Simulation summary

formula, space group, case, method, remark, result
periodic bulk crystal of ZrF4, C2/c, etch reaction ZrF4(s) + 2 CH3OH(g) → ZrF2(OCH3)2(g) + 2 HF(g), ωB97M-V//r2SCAN+rVV10, only r2SCAN+rVV10 has a lab check's verdict, overall reaction energy per atom removed 3.41 eV
gas-phase abstraction Rh(acac)(cod) + H → Rh(cyclo[CH2CH2CHCHCH2CHCHCH])(acac) + H2, -, "acac: acetylacetonate, cod: 1,5-cyclooctadiene", ωB97X-D3(BJ), -, reaction entropy at 298 K and 1 bar 33.8 J/(mol K); zero-point contribution to the reaction enthalpy -10.4 kJ/mol
reaction Mo(CH3NCH2)(N(CH3)2)3* → Mo(N(CH3)2)3* + CH3NCH2* on Mo(110), -, -, RPBE//rev-vdW-DF2, this method puts whole depositions too far uphill, reaction energy (each species adsorbed separately) -1.66 eV
"GaN(0001), with OH on three in four of the top Ga atoms and H2O on the rest, after adsorbing 7.6 HCl per nm²", -, "reaction HCl(g) → HCl(surface, split or whole), 1.05 nm² cell", HSE06//r2SCAN+rVV10, "not checked against measurements; a rebuilt layer, which a real surface needn't reach; the polar slab has an unscreened field; the starting surface has a lower form", mean reaction energy (from zero up to this coverage) -0.88 eV; mean reaction energy (from 5.7 per nm² up to this coverage) 0.01 eV
the aqueous cleavage of the Si-N bond of SiF3-N(SiH3)2 (a cluster model of silicon nitride) by H2PO4⁻, -, "3 further explicit waters, etchant at 1 mol/L, an alternative to the lowest path found, associative path", r2SCAN-D4/SMD//B3LYP-D4, this method missed its lab check; ωB97M-V's Si-N barriers are far below those from measured etch rates, Gibbs energy barrier at 25 °C (largest rise from the reactants or any minimum reached first) 40.3 kJ/mol
gas-phase reaction Hhfac → CF3CCC(CF3)O + H2O, -, "Hhfac: hexafluoroacetylacetone (enol), hfac: hexafluoroacetylacetonate", PBE0-D3(BJ), not checked against measurements, reaction enthalpy at 298 K 228.1 kJ/mol; reaction entropy at 298 K and 1 bar 189 J/(mol K)
SbBr⁻(g) → Sb⁻(g) + Br(g), -, -, ωB97M-V//ωB97X-D3(BJ), not checked against measurements, dissociation energy at 0 K 3.13 eV
Ir(MeCp) adsorbed on Ir(211), -, -, rev-vdW-DF2, -, shortest bond from adsorbate Ir to surface Ir 2.63 Å; longest Ir-C bond length within the adsorbate 2.26 Å; longest C-C bond length within the adsorbate 1.49 Å
polar orthorhombic Hf0.5Zr0.5O2 (space group 29) with cation-site Ca at 3.12% and compensating O vacancies on 1.56% of the O sublattice, -, "(001)-oriented film at +1% epitaxial strain, biaxial, one Zr16Hf15CaO63 special quasirandom structure, uniform switching in which polar layers become spacers and vice versa", r2SCAN+rVV10, this method missed its lab check; real films switch at far lower fields, intrinsic coercive field from the path's steepest slope (forward) 20.6 MV/cm; intrinsic coercive field from the path's steepest slope (backward) 17.7 MV/cm
the gas-phase reaction Ir(CO)4 → Ir(CO)3 + CO, -, -, ωB97M(2)//PBE0-D3(BJ), not checked against measurements, bond dissociation enthalpy at 298 K 129.2 kJ/mol
a free-standing (001) film of 6 cation layers cut from monoclinic (P21/c) HfO2, -, with 1 × (O replaced by 2 Cl) on each face per 26 Å² cell, r2SCAN+rVV10, not checked against measurements, mean bond length of Cl bound to 1 cation (at the surface) 2.37 Å; mean Bader charge of Cl bound to 1 cation (at the surface) -0.63 e; mean bond length of Cl bound to 2 cations (at the surface) 2.62 Å; mean Bader charge of Cl bound to 2 cations (at the surface) -0.66 e; mean bond length of O bound to 3 cations (at the surface) 2.10 Å; mean Bader charge of O bound to 3 cations (at the surface) -1.27 e
nonpolar orthorhombic Pbcn polymorph of HfO2 at cation fractions of 6.25% Al and 6.25% Nb, -, "zero external stress, random alloy modelled by one Hf28Al2Nb2O64 SQS", HSE06 on r2SCAN+rVV10 geometries, not checked against measurements, calculated band gap (counting any defect levels) 5.04 eV
amorphous oxide with a metal composition of In:Ga:Zn = 1:3:6, -, "O atom (bonded to 2 In and 1 Zn; 3.02 Å from the defect) at an O vacancy (charge 0; the missing O was bonded to 2 In, 1 Ga and 1 Zn; nearest metals Zn at 1.8 Å, In at 1.8 Å, Ga at 2.3 Å, In at 2.6 Å and Zn at 3.3 Å)", DFT-r2SCAN, not checked against measurements; a learned potential made the glass; it may ionize in a larger cell; with the core hole its sign may differ, initial-state O 1s binding-energy shift (relative to its element's mean in the defect-free film) -0.35 eV; initial-state O 1s binding-energy shift (relative to the same atom without the defect) -0.01 eV
"(benzene)(1,3-cyclohexadiene)ruthenium adsorbed on amorphous SiO2 with 4.1 F per nm²", -, "molecular adsorption, coverage 0.69 nm⁻²", r2SCAN+rVV10, "one small patch, and a learned potential made the glass; the surface is metastable, as it has a lower form", net Bader charge on the adsorbate 0.04 e; vacuum level shift on adsorption -0.27 eV
gaseous SeH, -, name: selenium monohydride, ωB97M-V without VV10//ωB97X-D3(BJ), not checked against measurements, mean static electronic polarizability 4.32 Å³
isolated system of one neutral lithium atom and one neutral osmium atom, -, lowest of the calculated electronic states, scalar-relativistic r2SCAN, -, energy of the next electron configuration found above the lowest (1.4 Å apart) 0.81 eV; energy of the next electron configuration found above the lowest (1.6 Å apart) 0.90 eV; energy of the next electron configuration found above the lowest (1.8 Å apart) 0.55 eV; energy of the next electron configuration found above the lowest (2 Å apart) 0.35 eV
amorphous organosilicate dielectric (SiCOH) averaging 0.33 methyl groups per silicon atom (simulated as Si30C10O55H30), -, "reaction Si-O + HCl → Si-Cl + H-O of one molecule with one Si-O bond, scission of a representative 1.62 Å bond, with 4 O around the attacked silicon and 2 Si subtending 132° at the leaving oxygen", r2SCAN+rVV10, the glass is a bond-switching model, zero-point correction to the energy of the molecule beside the bond before it reacts (relative to the free gas and the empty glass) 0.06 eV; zero-point correction to the reaction energy (from the free gas and the empty glass) 0.12 eV
gaseous CH2FCl, -, name: chlorofluoromethane, ωB97M-V//ωB97X-D3(BJ), -, C 2p share of the extra electron's orbital in the fragmented anion 83 %; F 2p share of the extra electron's orbital in the fragmented anion 11 %; root-mean-square radius of the extra electron's orbital in the fragmented anion 1.1 Å
amorphous oxide with a metal composition of In:Ga:Zn = 1:4:1, -, "Ga atom (bonded to 4 O; 3.39 Å from the defect) at interstitial H (charge -1; as H on metal; nearest metals Zn at 1.6 Å, Ga at 1.8 Å, Ga at 2.7 Å, Ga at 3.4 Å and Ga at 3.4 Å)", DFT-r2SCAN, "not checked against measurements; a learned potential made the glass; usually not the lowest form at this charge; without the cell's charged background, about 0.2 eV higher per unit of positive charge; with the core hole its sign may differ", initial-state Ga 1s binding-energy shift (relative to its element's mean in the defect-free film) -0.05 eV; initial-state Ga 1s binding-energy shift (relative to the same atom without the defect) -0.07 eV
SiHI3 surface species on C54-TiSi2(131) with Si and Ti in the outermost layer (axis lengths a < b < c), -, -, detailed balance with unit sticking on optB88-vdW//rev-vdW-DF2, "the same calculation in rev-vdW-DF2 missed its lab check on binding energies; an adsorbate has partly split; some starts fell apart, so it may be short-lived", log10 of the desorption rate constant in s⁻¹ (200 °C) -10.3; log10 of the desorption rate constant in s⁻¹ (300 °C) -5.6; log10 of the desorption rate constant in s⁻¹ (400 °C) -2.4
clean copper (111) surface, -, "reaction HfCl4 → HfCl3* + Cl* at a full inhibitor layer of diethyl sulfide (bound by Et2S → C4H9S* + ½ H2; 2.7 per nm²), 1.48 nm² surface unit cell, gas-phase pressure of 10 Pa", transition-state theory on rev-vdW-DF2//r2SCAN+rVV10, "not checked against measurements; a higher saddle may lie on the way; the inhibitors move aside, over an unknown barrier; the product can fall back, so it assumes a further step that takes 1 s; with estimated vibrations", "log10 of the net rate per site in s⁻¹, ignoring competing reactions (150 °C) -7.6; log10 of the net rate per site in s⁻¹, ignoring competing reactions (250 °C) -8.4; log10 of the net rate per site in s⁻¹, ignoring competing reactions (350 °C) -9.0"
β-Si3N4, P63/m, "Y on Si's site, charge -2, spin 1/2, about Cs symmetry, nucleus: N with 2 Si at 1.62 to 1.65 Å and 1 Y at 2.11 Å, 2.11 Å from the atom with the most spin, mean of 2 alike", r2SCAN on HSE06 geometries, "this charge is never the stable one; the sign means little, as η is near 1", quadrupole coupling eQVzz/h of ¹⁴N -1.59 MHz
gas-phase reaction W(OEt)6 → WH(OEt)5 + MeCHO, -, -, transition-state theory on ωB97M-V//PBE0-D3(BJ), not checked against measurements, log10 of the high-pressure rate constant in s⁻¹ (200 °C) -12.1; log10 of the high-pressure rate constant in s⁻¹ (300 °C) -7.7; log10 of the high-pressure rate constant in s⁻¹ (400 °C) -4.6
polar orthorhombic HfO2 (space group 29) with cation-site Y at 6.25% and compensating O vacancies on 1.56% of the O sublattice, -, "fully relaxed, one Hf30Y2O63 special quasirandom structure (SQS), single-domain, x_1 along the long axis and x_3 along P, with P referenced to fluorite", DFT-HSE06, not checked against measurements, elastic constant C44 92 GPa; elastic constant C55 79 GPa; elastic constant C66 120 GPa